Simulation summary

monoclinic HfO2 in P21/c, Ba on Hf's site, net spin 1 μB at charge +1 and 0 μB at charge 0 by HISS + one-dimensional multiphonon theory with HSE06 coupling (remark: the host also self-traps holes; near or past the s-wave limit, so it only shows fast capture; such values missed their lab check badly, and real capture can be far faster) → hole capture cross section by direct multiphonon emission at 300 K for the defect in charge state 0 6.3e-14 cm²
4H-SiC, pair made of F on the C site and a vacancy on the Si sublattice, on the hexagonal site of C and the quasi-cubic site of Si, magnetic moment 0 μB at charge -1 and 1 μB at charge -2, metastable configuration at charge -2 by HISS + one-dimensional multiphonon theory with HSE06 coupling (remark: from an extrapolated curve; such values missed their lab check badly, and real capture can be far faster) → direct multiphonon electron capture cross-section at 300 K, charge state -1 7.1e-17 cm²
β-Si3N4 in P6_3/m, hexagonal, Fe interstitial defect, total magnetic moment 2 μB for q = 0 and 3 μB for q = -1, metastable configuration at q = 0 by DD-r2SCAN + one-dimensional multiphonon theory with HSE06 coupling (remark: a lower electronic state was found; from an extrapolated curve; other routes probably dominate; depends on where the coupling is taken; such values missed their lab check badly, and real capture can be far faster) → hole capture cross section by direct multiphonon emission at 300 K for the defect in charge state -1 1.6e-22 cm²
wurtzite GaN in P63mc, Sn on Ga's site next to a vacancy of Ga, net spin 3 μB at charge +1 and 2 μB at charge 0 by r2SCAN + one-dimensional multiphonon theory with HSE06 coupling (remark: the spin is unsure; depends on where the coupling is taken; such values missed their lab check badly, and real capture can be far faster) → hole capture cross section by direct multiphonon emission at 300 K for the defect in charge state 0 7.1e-15 cm²